First-principles data

Calculations on monoclinic In₂Ga₂AlAs₅ in #8 with B3LYP yield a theoretical band gap of 1.1 eV. Calculations on a neutral interstitial H atom in cuprite (dicopper oxide) (24-atom cell, O-rich) with DFT-PBE (remark: doubtful: it includes the strain energy of another functional's geometry) yield a defect formation energy of 1.0 eV.